First-principles data

| Compound | Symmetry | System | Theory | Remark | Result | expt. |
|---|---|---|---|---|---|---|
| In3Te2S | I4/mmm, no. 139 | - | MACE-MPA-0 (machine-learned potential) | - | lowest optical phonon at the zone centre (negative if imaginary) -67.45 cm⁻¹ | - |
| NbTaLi2O6 | R3, no. 146 | -1% isotropic strain within the (0001) plane | PBEsol | - | hole mass (harmonic mean over directions) 1.971 m_e; energy relative to the unstrained cell 1.791 meV/atom; mean in-plane stress, positive in tension -2.362 GPa | - |
| Al2FeLa3O9 | P4/mmm, no. 123 | -3.6% isotropic strain within the (001) plane | PBEsol | - | lattice constant a 3.639 Å; lattice constant c 11.72 Å; density 7.176 g/cm³; mean distance to the nearest neighbour 1.994 Å; shortest distance from O to its first shell of neighbours 1.819 Å; longest distance from O to its first shell of neighbours 1.985 Å | - |
| ZnCdTe2 | P3m1, no. 156 | -3% isotropic strain within the (0001) plane | bond-order (force field) | - | volume 29.5 Å³/atom | - |
| manganese iodide | P-3m1, no. 164 | under an applied pressure of 2 GPa | rev-vdW-DF2 | not the ground state | lattice constant a 4.023 Å; lattice constant c 6.498 Å; density 5.630 g/cm³; mean distance to the nearest neighbour 2.854 Å; shortest distance from I to its first shell of neighbours 2.854 Å; longest distance from I to its first shell of neighbours 2.854 Å | MnI2 (P-3m1) at ambient pressure: density 5.01 g/cm³; MnI2 (hexagonal, P-3m1) at ambient pressure: a = 4.168, c = 6.834 Å |
| PdCo2Fe | C2/m, no. 12 | - | PBEsol | - | density of states within about 0.2 eV of the Fermi level 1.087 states/eV per atom; mean Fermi velocity 2.745 10⁵ m/s; spin polarisation near the Fermi level -74.97 %; largest spin moment on one atom 2.752 μB | - |
| Ni2CoFe2Mn | P2/m, no. 10 | +1.6% strain applied along the [010] axis | PBE | - | density of states within about 0.2 eV of the Fermi level 0.714 states/eV per atom; spin polarisation near the Fermi level -45.30 %; largest spin moment on one atom 3.206 μB; energy relative to the unstrained cell 1.242 meV/atom; uniaxial stress, positive in tension 2.044 GPa | - |
| OsSbSe | P2_1/c, no. 14 | - | PW91 | doubtful | hole mass (harmonic mean over directions) 0.730 m_e | - |
| NiPdPtFe | P2/m, no. 10 | - | EAM (force field) | - | shear modulus (Hill average) 53.31 GPa; Young's modulus (Hill average) 146.6 GPa; Poisson's ratio (Hill average) 0.375; longitudinal speed of sound in a polycrystal 4.446 km/s; transverse speed of sound in a polycrystal 1.991 km/s; elastic Debye temperature 285.6 K | - |
| L12 ZnCu3 | - | - | r2SCAN+rVV10 | - | computed band gap 0.00 eV | - |
| Nb3Sn | Pm-3m | +2.4% shear strain between [001] and [110] | PBEsol | - | mean distance to the nearest neighbour 2.925 Å; shortest distance from Sn to its first shell of neighbours 2.925 Å; longest distance from Sn to its first shell of neighbours 2.975 Å | - |
| Pb2SnTiS6 | Fm-3m | - | LDA | doubtful: it includes the strain energy of another functional's geometry | energy relative to the Pmm2 structure 186.7 meV/atom | - |